First-principles data

MoBr4 + HCOOH → Mo(HCOO)Br3 + HBr TS (protolysis, gas phase), on the triplet potential energy surface by ωB97X-D3(BJ) => length of the breaking Mo–Br bond 2.78 angstrom, Mayer bond order for the Mo-Br bond being cleaved 0.41, length of the breaking H–O bond 2.43 angstrom, Mayer bond order for the H-O bond being cleaved 0.00, distance between the Mo and O atoms of the bond being made 1.97 angstrom, Mayer bond order of the forming Mo-O bond 0.86